Computed values

CdAlAsS (R3m) by MACE-MPA-0+D3(BJ) (machine-learned potential) (remark: without LO-TO splitting) => highest zone-center phonon frequency 387 cm⁻¹
CsO2Cl (Cmcm) by DFT-PBEsol (remark: without LO-TO splitting) => highest zone-center phonon frequency 826 cm⁻¹
Ca1 Cd1 Cu4 O6 (#25), ε_biax = -1.5% in the (100) plane by DFT-r2SCAN (remark: without LO-TO splitting) => highest zone-center phonon frequency 618 cm⁻¹
Pb2CuO4 (I4/mmm) by DFT-r2SCAN (remark: without LO-TO splitting) => highest zone-center phonon frequency 581 cm⁻¹
Ag1 S1 Sb1 (#12), pressure: 1.5 GPa by DFT-r2SCAN (remark: without LO-TO splitting) => highest zone-center phonon frequency 295 cm⁻¹
Pb5S3Se2 (R-3m), -1.5% uniaxial strain along [0001] by DFT-PBEsol (remark: without LO-TO splitting) => highest zone-center phonon frequency 227 cm⁻¹
Ag5 Cu3 (#123), +1.5% [110] uniaxial strain by DFT-PBEsol (remark: without LO-TO splitting) => highest zone-center phonon frequency 232 cm⁻¹
ordered SrGe2Te2.5S0.5 (#12) by DFT-PBEsol (remark: without LO-TO splitting) => highest zone-center phonon frequency 280 cm⁻¹